Calculated properties

Ta3CrAl2C in Fd-3m | r2SCAN | spontaneous magnetization: 0.22 T | electron spin polarisation at εF: -10 %
Ag2CoGaF7 weberite | r²SCAN+U | electron effective mass along a: 0.51 m0 | electron m* (∥ b): 0.53 m0 | me* along c: 0.54 m0